MACE-MPA-0 (machine-learned potential) run on ZrCrIr6 (P4/mmm, No. 123) finished: elastic stiffness coefficient c44 = 220.0 GPa, Voigt-Reuss-Hill Poisson ratio ν_VRH = 0.254, polycrystalline longitudinal elastic wave velocity vl = 5.425 km/s, vt (polycrystal) = 3.115 km/s, θD from elastic constants = 417.2 K